Computed values

r2SCAN run on lanthanum aluminum antimonide (La6AlSb2) (space group P-62m, No. 189), (10-10)-oriented surface, 22.0 Å film finished: surface energy γ = 0.76 J m-2